Computed values

Calculations on indium-site mercury (Hg(In)) in Y5Ag2In (space group #140) (1 out of 4) with hybrid DFT (HSE06) yield a ΔE_sub of 0.28 eV. With r2SCAN+D3(BJ), we obtain for La substituting for Ba in Ba2BiTaO6 (space group R-3) (1 in 8) a ΔE_sub of 0.24 eV. With hybrid DFT (HSE06), we obtain for the (110) surface of Sc3BiTe2 (space group I4/mmm) (5.8 Å film) an average DOS within approximately ±0.2 eV of the Fermi level of 0.592 states/eV per atom. Calculations on NbMoO4 (space group #119) with PET-OMAD-S (machine-learned potential) yield a minimum optical phonon frequency ω_min at the Γ point (imaginary modes negative) of 116.1 cm⁻¹. With r2SCAN+D3(BJ), we obtain for Ti3TaS2Te5Se (space group Pm) an atomic volume of 25.0 Å³ per atom. With PET-MAD-S 1.6 (machine-learned potential), we obtain for In8N4P2SbAs (space group #1) an isotropic aggregate VP of 4.457 km s⁻¹, a vt (polycrystal) of 2.220 km s⁻¹ and a θD from elastic constants of 266.9 K. Calculations on carbon-site sulfur (S(C)) in Ti3AlC (space group #166) (1 out of 7) with r2SCAN+D3(BJ) yield an average DOS within approximately ±0.4 eV of the Fermi level of 0.746 states/eV per atom. With DFT (PBEsol), we obtain for Pd5Se (010) (space group #12) (10.8 Å thick) a vacuum work function of 5.10 eV. Calculations on Y4ScAlO9 (space group #14) with DFT (PBEsol) (remark: doubtful) yield a hole effective mass (harmonic mean over directions) of 4.412 m_e. With DFT (PBEsol), we obtain for Al2TeSSe (space group Cc) an atomic volume of 27.9 Å³ per atom. Calculations on the (10-10) surface of ZrAu2Al (space group P63/mmc) (11.5 Å film) with DFT (PBEsol) yield a vacuum work function of 4.13 eV. With DFT (r2SCAN), we obtain for neutral antisite rhodium on the gallium sublattice (Rh(Ga)) (next to 4 Ga, 8 Rh and 2 Sc) in ScRh4Ga3 (space group #47) (calculated in a cell of 32 atoms) an average DOS within approximately ±0.4 eV of the Fermi level of 0.379 states/eV per atom.